At the DFT (r2SCAN) level, Tm5Pt3 (P63/mcm) shows an adsorption energy of H by r2SCAN of -0.95 eV.

According to DFT (r2SCAN), the TiAl3-type Pd3Tl(112) surface (I4/mmm) has an adsorption energy of H by r2SCAN of -0.61 eV, an adsorption energy of S by r2SCAN of -1.358 eV and an adsorption energy of H less that of S by r2SCAN of 0.75 eV.

At the DFT (r2SCAN) level, the CaBe2Ge2-type LaNi2As2(112) surface (slab: large) shows an adsorption energy of H by r2SCAN of -0.38 eV, an adsorption energy of Cl by r2SCAN of -1.96 eV and an adsorption energy of H less that of Cl by r2SCAN of 1.58 eV.

According to DFT (r2SCAN), the monoclinic Ta4In(100) surface (C2/m) has an adsorption energy of H by r2SCAN of -1.221 eV.